DFT results

Task: estimate the DFT (r2SCAN) result for S on As's site with added H near the interface of Al2O3 on As-terminated In0.5Ga0.5As(001) (4.0 Å beneath the top (001) surface of In0.5Ga0.5As, As-terminated, in contact with Al2O3, interface 1) (remark: one site in one model; this method missed its lab check).
Answer: length of the Ga-H bond, charge 0 1.553 angstrom, Ga-H stretch harmonic vibrational frequency in the 0 charge state 1889 1/cm, anharmonic Ga–H stretching frequency, charge state 0 1809 1/cm, harmonic vibrational frequency of the Ga-D stretch, charge 0 1345 1/cm and anharmonic Ga–D stretching-mode wavenumber (q = 0) 1305 1/cm